compound; space group; system; theory; remark; result
alpha-alumina; R-3c; manganese replacing aluminum, net magnetization 4 μB (q = 0), 5 μB (q = -1); DD-r²SCAN; -; "transition level ε(1-/0) measured from the VBM 4.55 eV; transition level ε(1-/0) measured down from the CBM 5.60 eV"
Al7BN8; Cm; interstitial titanium, alloy with an ordered atomic arrangement; r²SCAN with HSE06 band edges; "a lower state may be missing; the guest may have taken a host atom's site; less sure for a partly filled d or f shell; an unsure finite-size correction; the host's gap may be too narrow"; "transition level ε(2+/4+) measured from the VBM 1.39 eV; transition level ε(2+/4+) measured down from the CBM 3.70 eV"
wurtzite cadmium sulfide; P6_3mc; erbium replacing cadmium; r²SCAN+rVV10 with HSE06 band edges + a hydrogenic model with r²SCAN's band mass; "this method missed its lab check; 4f levels left out"; "transition level ε(0/1+) measured from the VBM 2.20 eV; transition level ε(0/1+) measured down from the CBM 0.03 eV"
rutile tin dioxide; -; mercury replacing tin, net magnetization 1 μB (q = -1), 0 μB (q = -2); r2SCAN; this method missed its lab check; "transition level ε(2-/1-) measured from the VBM 1.58 eV; transition level ε(2-/1-) measured down from the CBM 0.20 eV"
AlGa7As8; F-43m; chlorine replacing arsenic, ordered alloy, 16e Wyckoff site, 4-fold Ga coordination, average bond length 2.46 Å; r²SCAN with HSE06 band edges; spin-orbit coupling matters here, and is left out; "transition level ε(0/2+) measured from the VBM 1.09 eV; transition level ε(0/2+) measured down from the CBM 0.39 eV"
Ti_Mo in free-standing monolayer 2H-MoS2 under 4% biaxial tensile strain; -; -; rev-vdW-DF2; such values missed their lab check; "transition level ε(1-/0) measured from the VBM 0.54 eV; transition level ε(1-/0) measured down from the CBM 0.37 eV; ε(0/-1) vs. vacuum -5.40 eV; transition level ε(2-/1-) measured from the VBM 1.41 eV; transition level ε(2-/1-) measured down from the CBM -0.50 eV; ε(-1/-2) vs. vacuum -4.53 eV"
monoclinic zirconia; P2_1/c; arsenic replacing oxygen, O site in a shell of 4 Zr, mean radius 2.21 Å, charge states +4 and +3 with net moments of 1 μB and 0 μB respectively; HISS; "it has rearranged away from the named sites; one charge is never the lowest (negative U); this method missed its lab check"; "transition level ε(3+/4+) measured from the VBM 2.14 eV; transition level ε(3+/4+) measured down from the CBM 4.00 eV"
HZO; P2_1; calcium replacing hafnium, alloy with an ordered atomic arrangement; DD-RSH-CAM; -; "transition level ε(2-/0) measured from the VBM 1.83 eV; transition level ε(2-/0) measured down from the CBM 4.90 eV"
quartz (silica); P3_221; germanium replacing silicon adjacent to interstitial sodium, net magnetization 1 μB (q = 0), 0 μB (q = -1), metastable geometry for q = 0; HISS; "it has rearranged away from the named sites; one charge is never the lowest (negative U); this method missed its lab check"; "transition level ε(1-/0) measured from the VBM 4.75 eV; transition level ε(1-/0) measured down from the CBM 4.22 eV"
Si2CN4; Aea2; S on N's site, on the 8b site with 1 C neighbours at a mean 1.21 Å; HSE06; "the carriers may be the host's own; a charge may not be stable; the host's gap may be too narrow; this method missed its lab check"; "transition level ε(2-/1-) measured from the VBM 4.96 eV; transition level ε(2-/1-) measured down from the CBM 0.82 eV"
wurtzite zinc oxide; P6_3mc; silver replacing zinc adjacent to interstitial lithium, global-minimum configuration found for each charge state; DD-r²SCAN; not checked against measurements; "transition level ε(0/1+) measured from the VBM 0.99 eV; d(E_T − E_V)/dp, +1/0 level -1 meV/GPa; pressure coefficient of the depth of the (+1/0) charge transition level below the conduction band edge 17 meV/GPa"
W atom inserted into amorphous GeSe; -; averaged over the lowest-energy site in each cell; r²SCAN+rVV10 on r²SCAN geometries; "not checked against measurements; a learned potential made the glass"; "transition level ε(1+/3+) measured from the VBM 0.10 eV; transition level ε(0/1+) measured from the VBM 0.40 eV"